RPBE//r2SCAN+rVV10 predicts that the reaction 1/2 F2(g) → F(surface) on F/Ag(111) with 6.9 F atoms nm⁻² adsorbed on the originally clean surface (0.86 nm² surface cell) (remark: r2SCAN+rVV10 missed its lab check) has a mean energy change of the reaction on going from zero to this coverage of -2.06 eV and an average reaction energy from 4.6 per nm² to this coverage of -1.77 eV. rev-vdW-DF2//r2SCAN+rVV10 predicts that the reaction O(surface) + 1/2 S2(g) → S(surface) + 1/2 O2(g) on initially bare tetragonal SrTiO3(001), TiO2-ended, after replacing 7.4 O per nm² by S (1.21 nm² surface cell) (remark: not checked against measurements; a rebuilt layer, which a real surface needn't reach) has a mean energy change of the reaction on going from zero to this coverage of 1.81 eV. r2SCAN+rVV10 gives the reaction 1/2 O2(g) → O(surface) on diamond(100)-(2×1), with one H on each dimer atom, after adsorbing 15.8 O per nm² (1.01 nm² surface cell) (remark: this method missed its lab check on metals) a mean energy change of the reaction on going from zero to this coverage of -1.71 eV and an average reaction energy from 7.9 per nm² to this coverage of -1.54 eV. RPBE//r2SCAN+rVV10 predicts that the reaction O(g) → O(surface) on Ge(110), with one H on each top Ge atom, after adsorbing 0.7 O per nm² (1.36 nm² cell) (remark: r2SCAN+rVV10 missed its lab check on metals) has a mean energy change of the reaction on going from zero to this coverage of -5.16 eV. RPBE//r2SCAN+rVV10 gives the reaction I(g) → I(surface) on ZrN(100) surface carrying 9.5 adsorbed iodine atoms per nm², with no adsorbates beforehand (0.84 nm² surface cell) (remark: not checked against measurements) a mean energy change of the reaction on going from zero to this coverage of -1.65 eV. r2SCAN+rVV10 gives the reaction O(surface) + 2 HF(g) → 2 F(surface) + H2O(g) on rearranged form of bare monoclinic ZrO2(001), after replacing 11.2 O per nm² by 2 F each (1.07 nm² cell) (remark: not checked against measurements; a rebuilt layer, which a real surface needn't reach) a mean energy change of the reaction on going from zero to this coverage of -2.02 eV and an average reaction energy from 8.4 per nm² to this coverage of -1.68 eV. rev-vdW-DF2//r2SCAN+rVV10 gives the reaction O(g) → O(surface) on initially bare Nb(110), after adsorbing 19.6 O per nm² (0.92 nm² cell) (remark: r2SCAN+rVV10 missed its lab check; a rebuilt layer, which a real surface needn't reach) a mean energy change of the reaction on going from zero to this coverage of -7.67 eV. HSE06//r2SCAN+rVV10 gives the reaction NH2(surface) + 1/2 Cl2(g) → Cl(surface) + 1/2 N2(g) + H2(g) on GaN(0001) having three Ga–NH2 and one Ga–NH3 per four top-layer Ga atoms, with 5.7 Ga–NH2 per nm² then converted to Ga–Cl (1.05 nm² surface cell) (remark: not checked against measurements; the polar slab has an unscreened field) a mean energy change of the reaction on going from zero to this coverage of -0.85 eV.